First-principles data

Formula  Symmetry  Case  Functional  Remark  Specific surface energy [J m-2]
Sc5O7 (scandium oxide)  No. 12  (10-2) facet  r2SCAN+rVV10  -  1.3
CoPt3Si8 (cobalt platinum silicide)  No. 221  (111) facet, spin-unpolarized  LDA  -  1.1
Hg2NiTeO6  No. 148  (01-15) facet  r²SCAN  -  1.0
Ca-Ni-Zn compound Ca3Ni3Zn  No. 63  (010) facet, spin-unpolarized  r2SCAN+rVV10  -  0.9
Ru16AgSi15 (ruthenium silver silicide)  No. 225  (331) facet  r²SCAN  -  2.0
Pb15Zr16RuO48  P1  (111) surface  r²SCAN  may be polar  0.8
Sc2PtSi (scandium platinum silicide)  No. 225  (311) facet  r²SCAN  perhaps lowered by a distortion  1.2
Ti4Zn2O (titanium zinc oxide)  No. 12  (20-3) facet  PBEsol  -  1.9
L21 Ru2FeSn  -  (311) facet  r²SCAN  -  2.4
Cs2Pb2Te3 (cesium lead telluride)  No. 199  (100) facet  r2SCAN+rVV10  perhaps lowered by a distortion  0.2
Ta-Be compound Ta2Be3  No. 164  (10-10) facet  r²SCAN  -  2.8
PbLa3I3 (lead lanthanum iodide)  No. 214  (100) facet  r²SCAN  -  0.4
La3ThN4 (lanthanum thorium nitride)  No. 221  (310) facet  r²SCAN  -  1.0
Y-Ni-Ru-Bi compound Y8Ni8RuBi7  No. 216  (001) facet  r²SCAN  -  1.1
Li-Cu-Al compound Li2CuAl2  No. 166  (01-12) facet  r²SCAN  -  1.1
BaBi2O6 (barium bismuth oxide)  No. 162  (2-1-12) facet  r²SCAN  may be polar  0.9